Simulation summary

Mg₂SiO₄ (Fddd)
functional: DFT (r2SCAN)
magnetization M: 0.00 μB/atom